Calculated properties

[DFT-PBEsol] SrCa3Ru2Ga2 (space group Cm): volume per atom = 28.6 Å³ per atom
[MACE-MPA-0 (machine-learned potential)] Cr2SbTe6 (space group P-31m) (remark: not the ground state): volume per atom = 28.9 Å³ per atom